Calculated properties

We ran r²SCAN+rVV10 on NaTaTe2 (space group P21/m) and found that its energy of the cheapest swap of two unlike atoms is 3.49 eV.
We ran r²SCAN+rVV10 on Cs2InRhTe2Se2 (space group R-3m) (elements: metals) and found that its energy of the cheapest swap of two unlike atoms is 2.66 eV.
We ran r2SCAN on AuPaN2 (space group R-3m) (elements: metals) and found that its energy of the cheapest swap of two unlike atoms is 5.89 eV.
We ran r²SCAN+rVV10 on KTmZrSe4 (space group P2/c) (elements: metals) and found that its energy of the cheapest swap of two unlike atoms is 0.10 eV.